DFT results

crystal, space group, case, theory, remark, result
"SiO2(101) (α-cristobalite, 4.9 single silanols/nm²)", -, "reaction Zn-O-H* + SiH3(NiPr2) → Zn-O-SiH3* + HNiPr2 (next cycle's ligand exchange; following O-H* + ZnMe2 → O-ZnMe* + CH4 and then O-ZnMe* + H2O → O-Zn(OH)* + CH4; the grafted Zn is bonded to one O and one OH of the surface), simulation cell of area 1.63 nm²", RPBE//r²SCAN+rVV10, r2SCAN+rVV10 missed its lab check on barriers; a barrierless path may exist; a lower path may exist; the reference surface relaxed to a lower form, "reaction barrier with respect to the adsorbed initial state 0.56 eV; saddle-point energy relative to the reactant asymptote 0.68 eV; reverse activation barrier, highest minimum-to-saddle-point rise 0.59 eV; overall barrier for reaction and desorption, taken as the largest uphill energy difference from any earlier to any later state 0.68 eV"
clean amorphous Al2O3, -, "surface Al atom (bonded to 3 O, and to C of the adsorbate; 0.2 Å below the adsorbate-free surface's top heavy atom) beside reacted GaMe3 (split into C2H6Ga (on O) and CH3 (on Al)), adsorbed at a surface density of 0.90 × 10¹⁴ per cm²", PBEsol ΔSCF on r²SCAN+rVV10 geometries, "its lab check passed, but had no case like this; one small patch, and a learned potential made the glass; other products may be lower", ΔEB(Al 2p3/2) relative to the substrate line -0.90 eV
4H-carborundum, -, "Ir_{i} defect, 4H polytype, charge 0, spin 1/2, about C1 symmetry, nucleus: Ir with 3 C at 1.93 to 2.15 Å and 5 Si at 2.14 to 2.60 Å, part of the defect, 1.93 Å from the atom with the most spin", DD-PBE0 on HSE06 geometries, -, site spin magnetisation (Voronoi-cell integration) 0.245 electrons
amorphous In-Zn-O with In:Zn = 1:5, -, "O atom (bonded to 1 In and 3 Zn; 2.96 Å from the defect) at an O vacancy (charge 0; the missing O was bonded to 2 In and 2 Zn; nearest metals In at 1.7 Å, Zn at 1.9 Å, Zn at 2.1 Å, In at 2.9 Å and Zn at 3.2 Å)", r2SCAN, not checked against measurements; a learned potential made the glass; it may ionize in a larger cell; with the core hole its sign may differ, "initial-state O 1s core-level binding energy shift relative to the O average in the defect-free film 0.57 eV; O 1s binding energy shift in the initial-state approximation, relative to the same atom without the defect 0.00 eV"
reaction Ir(Cp)* + H* → Ir* + CpH* on Ir(100), -, -, harmonic transition-state theory on optB88-vdW//rev-vdW-DF2, "the same calculation in rev-vdW-DF2 missed its lab check on barriers; only an estimate, as no saddle converged", "log10(kf/s⁻¹) at 200 °C, per site at unit coverages -10.5; log10(kf/s⁻¹) at 300 °C, per site at unit coverages -6.4; log10(kf/s⁻¹) at 400 °C, per site at unit coverages -3.6; log10(k_rev/s⁻¹) at 300 °C, per site at unit coverages 0.3"
"6-atom Zn cluster adsorbed on H-passivated Si(100)-2×1, one H bonded to every dimer atom", -, lowest-energy 3D or upright configuration, r²SCAN+rVV10, -, "shortest Zn-Zn bond length in the cluster 2.45 Å; minimum distance to surface H atoms 2.33 Å; Σq_Bader over the cluster atoms 0.42 e; μ_spin(cluster), Hirshfeld 0.0 μB; adhesion energy relative to the free cluster frozen in its supported geometry (positive = bound) 2.09 eV"
monoclinic P21/c Hf0.5Zr0.5O2 co-doped with Y (12.5%) and Mo (6.25%) on the cation sublattice, -, "zero pressure, one Hf13Zr13Y4Mo2O64 SQS", r²SCAN+rVV10, -, beta angle of the monoclinic unit cell 99.0 °; volume per cation 35.02 Å3
gold dialuminide (AuAl2), Fm-3m, "bound S–vacancy pair, with the vacancy on the Al site,, 4 Au and 6 Al around the S atom, energy to form the vacancy counted, S2 gas as the S source, removed Al placed in a pure Al reservoir", r2SCAN, not checked against measurements, solution energy E_sol excluding zero-point energy 1.01 eV; ZPE-corrected solution energy 1.02 eV
zirconium disilicide (ZrSi2), Cmcm, substitutional vanadium on the zirconium site, PBEsol on r²SCAN geometries, not checked against measurements, dissolution energy of V with elemental bulk V and Zr as reference states 1.87 eV
oxygen interstitial (O_i) in the vicinity of the monolayer MoS2/a-SiO2 interface, -, "0.2 Å into the monolayer MoS2 from interface 1, bonded to 1 S at charge 0, bonded to 1 S at charge -2", r²SCAN+rVV10, one site in one model; one charge is only metastable; includes a wider rearrangement of the stack; not converged with the cell's size; a charge may be bound only by the small cell; the same calculation in HSE06 missed its lab check, ε(-1/-2) − E_VBM (monolayer MoS2) 2.05 eV
cubic gallium monoarsenide, -, "Au_{Ga} defect, minimum-energy configuration at every charge state", HSE06, -, "minimum principal component of the elastic dipole tensor, charge state -1, Fermi level at the valence band maximum (positive for expansion) -1.8 eV; P2 (principal elastic dipole components ordered P1 ≤ P2 ≤ P3, positive = expansive), q = -1, EF = E_VBM 3.6 eV; largest eigenvalue of the defect force-dipole tensor at charge -1, with the Fermi level at the valence band edge (positive when the defect expands the lattice) 3.6 eV"
shorted MIM capacitor with a wurtzite Al0.67Sc0.33N(0001) dielectric and Mo(110) electrodes, -, "8 cation planes thick, ordered alloy with zigzag chains of the rarer cation, bcc Mo strained to fit the film, single domain, with Y in place of all the outermost cations at its top interface, polarized away from the top interface", r²SCAN+rVV10, "not checked against measurements; carriers spilled into the film in r2SCAN+rVV10, so barriers and fields reflect a pinned band edge, not the interface", out-of-plane electric field in the film (negative when opposite to the polarization) 11.4 MV/cm
the reaction Ru(Me-amd)2(CO)2* → Ru(Me-amd)(CO)2* + Me-amd* on Ru(0001) precovered with 1.9 Me-amd per nm², -, "1.59 nm² cell, Me-amd: N,N'-dimethylacetamidinate", harmonic transition-state theory on r²SCAN+rVV10//rev-vdW-DF2, "the same calculation in rev-vdW-DF2 missed its lab check on clean surfaces' barriers; may be too fast, as any rise to the separated fragments isn't counted", log₁₀ of the forward rate constant kf (s⁻¹) at 200 °C 10.1; log₁₀ of the forward rate constant kf (s⁻¹) at 300 °C 10.9; log₁₀ of the forward rate constant kf (s⁻¹) at 400 °C 11.4; log10 of the unblocked reaction probability per gas-surface encounter at 300 °C (no blocking by the layer) 0.0
ZrO2-on-SiO2 dielectric stack on the (001) surface of silicon, -, Zr atom (bonded to 6 O at 2.01 to 2.15 Å; bonded to the added O; 3.7 Å into the amorphous ZrO2 from the SiO2/ZrO2 interface nearest the channel's lower face) at interstitial O (charge -2; 3.2 Å into the amorphous ZrO2 from the SiO2/ZrO2 interface nearest the channel's lower face) in a stack, r²SCAN ΔSCF on HSE06 geometries, "atoms' shifts narrowly missed their lab check; one small model of the interface; includes a wider rearrangement of the stack; without the defect, a final state kept from drawing electrons into an empty level; a final state kept from drawing electrons into an empty level", Zr 3d core-level shift (CLS) referenced to the same atom in the defect-free cell -0.15 eV
"fluorinated wurtzite ZnO(10-10), with 11.9 F per nm²", -, "ligand transfer F* + SiBr(CH3)3 → Br* + SiF(CH3)3, which hands Br to a top Zn atom (originally bonded to 4 F and 1 O), 1.34 nm² cell", HSE06-D3(BJ)//r²SCAN+rVV10, "not checked against measurements; the surface is metastable, as it has a lower form", "most strongly bound state energy found, relative to the isolated reactants -1.99 eV; ΔE_reaction, most strongly bound state found to noninteracting products 0.76 eV"
"hydroxylated monoclinic HfO2(001), with 7.6 bridging OH per nm²", -, "reaction O-H* + O-Ta(NMe2)4* → (O)2Ta(NMe2)3* + HNMe2 (later ligand exchange; following O-H* + Ta(NMe2)5 → O-Ta(NMe2)4* + HNMe2; the grafted Ta is bonded to two O and one OH of the surface), simulation cell of area 1.06 nm²", HSE06-D3(BJ)//r²SCAN+rVV10, r2SCAN+rVV10 missed its lab check on barriers; a higher saddle may lie on the way, activation energy Ea 0.13 eV; reverse activation energy relative to the adsorbed products 1.15 eV
hexagonal La2O3, P-3m1, "Al on La's site next to Sr on La's site, charge 0, spin 1/2, about C1 symmetry, nucleus: La with 7 O at 2.35 to 2.76 Å, 2.75 Å from the atom with the most spin", PBEsol on HSE06 geometries, "a lower, rearranged state exists; the isotropic part lacks core polarization", isotropic part of the ¹³⁹La hyperfine tensor -17.4 MHz; ¹³⁹La dipolar hyperfine term A_dip (A∥ = A_iso + 2A_dip) 0.43 MHz
polar orthorhombic (Pca21) HfO2 with Er on 6.25% of the cation sites and compensating vacancies on 1.56% of the O sites, -, "(111) film at 0% biaxial strain, one quasi-random Hf30Er2O63 cell, uniform polarization reversal with the polar and spacer layers swapping roles", r²SCAN+rVV10, not checked against measurements, ΔEsw (switching barrier) 65.8 meV per formula unit; energy difference between the reversed and initial states at fixed dopant positions 15.1 meV per formula unit; half the switched polarization along c 49.8 μC/cm²; OOP spontaneous polarization 29.0 μC/cm²
tetragonal strontium titanium trioxide, I4/mcm, "Ni_{Ti} defect, spin magnetic moments of 0 and 1 μB in charge states 0 and -1, respectively", r2SCAN, "one charge is never the lowest (negative U); depends on the cell's size; may include a distortion of the host itself; from an extrapolated curve; such barriers missed their lab check, and real ones can be far lower", "classical electron-capture energy barrier from the crossing of the configuration-coordinate curves, initial charge 0 0.05 eV"
reaction of Ti(OH)3(OTiF2(OH)) with H2O2 in water to yield TiF2(OH)(OOH) and Ti(OH)4, -, "purely implicit solvation in pure water, undissociated molecules at 1 M", r²SCAN-D4/SMD//B3LYP-D4, checked against only a few measurements, reaction free energy at 25 °C 2.4 kJ mol⁻¹
zinc-blende cadmium monosulfide, -, Ba_{Cd} defect, r²SCAN with HSE06 band edges + a polaron self-interaction correction, may be too deep; a charge may not be stable, charge-state transition level (1+/0) referenced to the VBM 0.11 eV; donor ionization energy (1+/0) 2.00 eV
"substrate-free HfO2 film 6 cation layers thick, cut parallel to the (101) plane of the tetragonal P42/nmc crystal", -, "planes indexed in a 3.6 Å × 3.6 Å × 5.2 Å cell, no surface passivation, 2 substitutional Lu (Hf site, 2nd cation layer) and 1 vacant O site per 45 Å² cell", r²SCAN+rVV10, not checked against measurements; the doped film is only metastable, "mean change on doping in the bond vectors of cation layer 1, counted from the face near the dopants 0.51 Å; mean change on doping in the bond vectors of cation layer 2, counted from the face near the dopants 0.30 Å; mean change on doping in the bond vectors of cation layer 3, counted from the face near the dopants 0.09 Å; mean change on doping in the bond vectors of cation layer 4, counted from the face near the dopants 0.04 Å; mean change on doping in the bond vectors of cation layer 5, counted from the face near the dopants 0.02 Å; mean change on doping in the bond vectors of cation layer 6, counted from the face near the dopants 0.01 Å"
fluorinated m-ZrO2(-111) with 18.0 F/nm², -, "ligand transfer F* + SiHCl(CH3)2 → H* + SiFCl(CH3)2, which hands H to a top Zr atom (originally bonded to 5 F and 3 O), cell area 1.33 nm²", ωB97M-V//r²SCAN+rVV10, "not checked against measurements; the starting site has a lower form; the surface is metastable, as it has a lower form", "E_ads before reaction (negative = bound) -0.66 eV; reaction energy from the separated reactants to the adsorbed products, before desorption 0.09 eV; net reaction energy including product desorption, relative to the separated reactants, for the lowest-energy surface form found 0.47 eV"
Al substituting for Mo adjacent to V_S in free-standing monolayer 2H-MoS2, -, -, HSE06, not checked against measurements, "formation energy when neutral (from fcc Al, bcc Mo and α-S) 4.89 eV"